| compound | symmetry | case | functional | remark | result |
|---|---|---|---|---|---|
| TiSi2 (titanium disilicide) | Cmcm, #63 | chromium interstitial migration, setting with a shortest and b longest | optB86b-vdW on r2SCAN geometries | - | Cr magnetic moment at the saddle point 1.13 μ_B |
| (101)-oriented α-cristobalite SiO2 with a single-silanol surface concentration of 4.9 × 10¹⁴ cm⁻² | - | surface O atom (bonded to H and Si, and to Hf of the adsorbate; donating an H bond to O; level with the adsorbate-free surface's top heavy atom) beside the adsorbed product of the step O-HfCl3* + H → O-HfCl2* + HCl (earlier: HfCl4 binds at O-H and loses Cl as HCl), θ = 0.61 nm⁻² | r2SCAN ΔSCF on r2SCAN+rVV10 geometries | its lab check passed, but had no case like this; the product may have lower forms | EB(O 1s) (adsorbate-free surface E_vac = 0, calibrated to one experimental line) 539.40 eV; ΔBE(O 1s) vs. the substrate peak 1.43 eV; O 1s XPS shift due to initial-state effects, measured from the substrate's own peak 1.37 eV; screening component of the substrate-referenced oxygen 1s binding-energy shift 0.06 eV |
| amorphous multicomponent oxide with In, Ga and Zn cations in a mole ratio of 1:4:1 | - | O atom (bonded to 2 Ga and 1 Zn at 1.85 to 1.99 Å), pristine structure from quench run 3 | HSE06 on r2SCAN geometries | such values missed their lab check; a learned potential made the glass | ¹⁷O QCC (C_Q) 5.81 MHz |
| 4H-silicon carbide | - | vanadium at the silicon position next to a carbon self-interstitial, 4H polytype, charge -1, on the Si site with 4 C at 1.88 to 1.89 Å and the C site with 4 Si at 1.89 Å, atom: C with 3 Si at 1.81 to 1.83 Å and 1 V at 2.01 Å, 2.0 Å from the defect | DFT (r2SCAN) | - | C Bader charge q (ground state) -2.56 e; change in C Bader charge relative to the perfect crystal 0.17 e |
| PdSi (palladium monosilicide) | Pnma, #62 | substitutional Cl (Cl_Pd) in the off-centre configuration | DFT (r2SCAN) | not checked against measurements; a lower pair with a displaced host atom isn't counted; only metastable, as the same atoms are lower as a pair | E_f − E_f,min for Cl sites, Pd-rich limit bounded by zero native defect formation energy 2.52 eV; formation energy relative to the most stable Cl site, at the midpoint of the chemical potential range 1.01 eV |
| hydroxylated monoclinic ZrO2(001) surface (7.5 bridging OH/nm²) | - | Al atom (in C4H10Al; bonded to 2 C, and to 2 O of the surface) of the adsorbed product of the step O-H* + AlEt3 → O-AlEt2* + C2H6, θ = 0.93 nm⁻² | PBEsol ΔSCF on r2SCAN+rVV10 geometries | not checked against measurements; the product may have lower forms | Al 2p3/2 core-level shift (CLS) referenced to Al with 3 bonded C neighbors in the isolated AlEt3 molecule -1.63 eV |
| wurtzite beryllium oxide | - | hydrogen in an interstitial position, spin magnetic moments of 0 and 1 μB in charge states +1 and 0, respectively, metastable in charge state +1 | DFT (r2SCAN) | one charge is never the lowest (negative U); this method missed its lab check | trap level Et − Ev (+/0) 4.83 eV; trap depth Ec − Et (+/0) 3.72 eV |
| amorphous HfO2 with 6.7 OH groups/nm² | - | surface Hf atom (bonded to 6 O, and to I of the adsorbate; 3.1 Å below the adsorbate-free surface's top heavy atom) beside intact adsorbed SiI4, θ = 0.84 nm⁻² | PBEsol ΔSCF on r2SCAN+rVV10 geometries | its lab check passed, but had no case like this; one small patch, and a learned potential made the glass; its calibration, in a metal, may not carry over; at best metastable, as a reacted form is lower; less sure for a transition metal in a compound | EB(Hf 4f7/2) (adsorbate-free surface E_vac = 0, calibrated to one experimental line) 20.54 eV |
| gas-phase protolysis MoHCp(CO)3 + HCl → MoCpCl(CO)3 + H2 | - | - | PW6B95-D3(BJ)//ωB97X-D3(BJ) | the same calculation in ωB97M-V missed its lab check on activation energies | enthalpy barrier at 298 K with respect to the free reactants on the singlet potential energy surface 133.4 kJ/mol |
| A-lanthanum oxide | - | hafnium at the lanthanum position next to a lanthanum-site vacancy, charge +1, spin 1/2, about C1 symmetry, nucleus: Hf with 6 O at 2.09 to 2.17 Å, part of the defect, 3.99 Å from the atom with the most spin | PBEsol on HSE06 geometries | a lower, rearranged state exists; the isotropic part lacks core polarization | isotropic hyperfine coupling constant of ¹⁷⁷Hf -0.71 MHz; dipolar ¹⁷⁷Hf hyperfine coupling constant T (A∥ = a_iso + 2T) 0.01 MHz |
| Os | P63/mmc | free-standing 0.65 nm thick (0001) film, 3 atomic layers, with 7.7 O atoms/nm² adsorbed in an ordered layer on the top face | RPBE on rescaled r2SCAN geometries | not checked against measurements | energy of adsorption per oxygen atom from 1/2 O2, negative when bound, neglecting zero-point vibrations -2.05 eV |
| gaseous IrCp(NCMe) | - | name: (acetonitrile)(cyclopentadienyl)iridium | G0W0@ωB97X-D3(BJ)//ωB97X-D3(BJ) | not checked against measurements | BE of occupied level 13 (levels counted from the highest, degeneracies grouped) 15.1 eV; BE of occupied level 14 (levels counted from the highest, degeneracies grouped) 16.6 eV; BE of occupied level 15 (levels counted from the highest, degeneracies grouped) 18.1 eV; BE of occupied level 16 (levels counted from the highest, degeneracies grouped) 18.5 eV; BE of occupied level 17 (levels counted from the highest, degeneracies grouped) 23.3 eV; BE of occupied level 18 (levels counted from the highest, degeneracies grouped) 27.1 eV |
| CH3C(CH2)OH adsorbed on Ir(100) | - | - | optB88-vdW//rev-vdW-DF2 | the same calculation in rev-vdW-DF2 missed its lab check on binding energies | ΔG of adsorption at 200 °C and a pressure of 10 Pa, harmonic adsorbate model -0.41 eV; ΔG of adsorption at 300 °C and a pressure of 10 Pa, harmonic adsorbate model -0.12 eV; ΔG of adsorption at 400 °C and a pressure of 10 Pa, harmonic adsorbate model 0.16 eV |
| amorphous indium gallium oxide with an atomic In:Ga ratio of 3:1 | - | Ga atom (bonded to 4 O; 2.56 Å from the defect) at an O vacancy (charge +2; the missing O was bonded to 2 In and 1 Ga; nearest metals Ga at 2.3 Å, In at 2.5 Å, In at 2.5 Å, Ga at 2.6 Å and In at 2.9 Å) | HSE06 on r2SCAN geometries | such values missed their lab check; a learned potential made the glass | ⁷¹Ga QCC (C_Q) 23.2 MHz |
| wurtzite gallium nitride | P6_3mc, #186 | cobalt at the gallium position, charge +1, spin 5/2, about C3v symmetry, nucleus: N with 1 Co at 1.90 Å and 3 Ga at 1.99 Å, 1.9 Å from the atom with the most spin | hybrid DFT (HSE06) | - | p contribution to the site's PAW-sphere spin magnetisation 0.249 electrons |
| β-Ga2O3 (010) surface without adsorbates | - | N atom (bonded to O of the surface) of reacted NF3 (split into NO (with O from the slab, with no bond to the surface) and 3 × F (on Ga)), θ = 0.73 nm⁻² | r2SCAN ΔSCF on r2SCAN+rVV10 geometries | not checked against measurements; the surface is metastable, as it has a lower form; other products may be lower; functionals disagree widely | N 1s binding-energy shift excluding final-state relaxation, relative to N coordinated to 3 F in gaseous NF3 -0.95 eV |
| bare (010) surface of NiSi (space group Pnma, b < a and b < c) | - | F atom (in C4F5; bonded to C; F-C 1.42 Å; one of 4 alike) of reacted hexafluorobutadiene (split into C4F5 (on Ni and Si) and F (on Si)), θ = 0.89 nm⁻² | RPBE ΔSCF on r2SCAN+rVV10 geometries | not checked against measurements; the thin slab distorts; the surface is metastable, as it has a lower form; other products may be lower | ΔEB(F 1s) + Φ(adsorbate-free surface), relative to gaseous C4F6 F bonded to C at 1.31 Å -4.35 eV |
| ordered Hf0.5Zr0.5O2 | Pc, #7 | magnesium at the hafnium position next to nitrogen at the oxygen position, polar orthorhombic phase, Hf and Zr in alternate (001) planes, charge +3, at a 3-fold site of O, C1 symmetry, local vibrational mode: the 3rd highest of 3 | DFT (r2SCAN) | its lab check passed, but had no case like this | ν_harm(¹⁵N) − ν_harm(¹⁴N) for isotopic substitution of the defect N -5.0 cm-1 |
| elementary step Ru(CO)5* → Ru(CO)4* + CO* on Ru(0001) at an O precoverage of 5.0 nm⁻² | - | slab area 1.59 × 10⁻¹⁴ cm² per cell | harmonic transition-state theory on optB88-vdW//rev-vdW-DF2 | the same calculation in rev-vdW-DF2 missed its lab check on clean surfaces' barriers; may be too fast, as any rise to the separated fragments isn't counted | log10 of the reactive sticking coefficient at 300 °C, neglecting site blocking by the layer 0.0 |
| β-phase Si3N4 (0001) surface with areal densities of 6.0 NH2/nm² and 6.0 NH/nm² | - | band of the symmetric Si-N stretch of NH bonded to two Si (mixed with the rock of CH3 bonded to Si; symmetric Si-C stretch of CH3 bonded to Si; one mode per cell) at the reacting site after the step N-H* + SiMe3Cl → N-SiMe2Cl* + CH4, computational cell 1.5 nm² in area | HSE06-D3(BJ) | not checked against measurements; the product may have lower forms; less sure, as it couples to atoms that were held | surface-normal component of the infrared intensity per cell 6.1 km/mol |
| reaction ScI3* + Al* → ScI2* + AlI* on Al/Sc-terminated Al3Sc(111) precovered with 16.4 Al per nm² | - | slab area 1.16 × 10⁻¹⁴ cm² per cell | RPBE//rev-vdW-DF2 | the surface itself rearranges; the layer rearranges into a lower form than its reference; an adsorbed state may be short-lived; a lower minimum lies just before the saddle | energy barrier measured from the isolated adsorbed reactants 0.63 eV |
| vacant O site with NH introduced, near the interface of amorphous La2O3 on amorphous SiO2 | - | z = 1.8 Å into amorphous La2O3, with z = 0 at interface 1 | HISS | one site in one model; a metastable level in HSE06; the same calculation in HSE06 missed its lab check | (+1/0) charge transition level above the a-La2O3 VBM 1.74 eV |
| diamond cubic silicon | Fd-3m, #227 | platinum on a lattice site next to selenium on a lattice site, M_tot = 0 μ_B at q = +2, M_tot = 1 μ_B at q = +1 | DD-r2SCAN | - | configuration coordinate displacement ΔQ for the +2/+1 transition 1.63 amu^½ Å; maximum displacement of any atom between the q = +2 and q = +1 geometries 0.10 Å |
| single hydrogen adatom supported on monolayer PtS2 in the 1T phase | - | - | DFT (PBEsol) | the same calculation in r2SCAN+rVV10 missed its lab check on barriers | Ea for hopping along the fast-diffusion direction 0.473 eV |
| gas-phase dissociation Ga(NH2)(NHtBu)2 → Ga(NH2)(NHtBu) + NHtBu | - | - | B2GP-PLYP-D3(BJ)//ωB97X-D3(BJ) | not checked against measurements | BDE(0 K) 3.60 eV |
| C | Fd-3m | Si on C's site at the 30° Shockley partial, Burgers vector 1/6⟨112⟩, line along ⟨110⟩, glide plane (111), core structure: glide set, with its core atoms paired along the line, one defect per 10.1 Å of line | DFT (r2SCAN) | this method missed its lab check in Si | binding energy to the dislocation in charge state 0 (positive = attractive) 1.75 eV |
| gas-phase dissociative ionization e⁻ + Al(CH2tBu)Cl2 → AlCl2 + CH2tBu⁺ (rearranged) + 2 e⁻ | - | - | CCSD(T)//ωB97X-D3(BJ) | not checked against measurements | thermodynamic threshold (T = 0 K) 10.06 eV |
| amorphous indium gallium oxide with an atomic In:Ga ratio of 1:1 | - | Ga atom (neighbours O at 1.85, 1.88, 1.94 and 1.95 Å; H at 1.77 Å; nearest metal Ga at 2.93 Å; 1.77 Å from the defect) at interstitial H (charge -1; as H on metal; nearest metals Ga at 1.8 Å, In at 2.1 Å, In at 2.3 Å, In at 3.0 Å and Ga at 3.3 Å) | HSE06 on r2SCAN geometries | such values missed their lab check; a learned potential made the glass; usually not the lowest form at this charge | ⁷¹Ga QCC (C_Q) 19.1 MHz; EFG asymmetry parameter η 0.71 |
| (111)-oriented copper with 9.1 × 10¹⁴ oxygen atoms/cm² added to its bare surface | - | recoil ejection of Cu from the surface, Cu kicked along the outward surface normal, bonded to the surface by 6 Cu-Cu and 2 Cu-O bonds, 0.75 Å beneath the topmost atom, 0.66 nm² supercell, T = 0 K | DFT (r2SCAN) | - | average Cu–Cu bond distance to the substrate before the kick 2.73 Å; mean copper-oxygen bond length to the surface before the kick 1.82 Å; initial Bader charge of the Cu recoil atom 0.62 e; average Bader charge on the bonded Cu neighbours prior to recoil 0.49 e; average Bader charge on the bonded O neighbours prior to recoil -1.02 e |
| an As dangling bond (backed by two Ga and one As) near the interface of Al2O3 on As-terminated GaAs(001) | - | 1.2 Å into the GaAs from interface 1, the upper As-terminated (001) face of GaAs against Al2O3, total charge 0, reaction: among the atoms of As• + HCl, a step that breaks Cl-H and forms As-H | hybrid DFT (HSE06) | one path at one site in one model; not checked against measurements | ΔE_rxn -1.75 eV |
| surface reaction NH3* → NH2* + H* over Mo(321) in the presence of 1.8 adsorbed acac groups per nm² | - | 1.67 nm² cell, acac: acetylacetonate | r2SCAN+rVV10//rev-vdW-DF2 | the same calculation in rev-vdW-DF2 missed its lab check on clean surfaces' barriers; the layer has a lower arrangement that the search missed; the clean surface's cell may differ in width | transition-state energy relative to that on the clean surface, both referenced to the gas phase 0.02 eV |
| Rh(acac)3* → Rh(CH3C(O)CHC(CH2)O)(acac)2* + H* on Al-modified Rh(111) (Al coverage 11.4 nm⁻²) | - | 1.57 nm² cell, acac: acetylacetonate | RPBE//rev-vdW-DF2 | the layer has a lower arrangement that the search missed; the surface itself rearranges; the search may have missed a lower arrangement of the layer | ETS − E(gas-phase reactant) 0.67 eV; transition-state energy relative to that on the clean surface, both referenced to the gas phase -1.39 eV |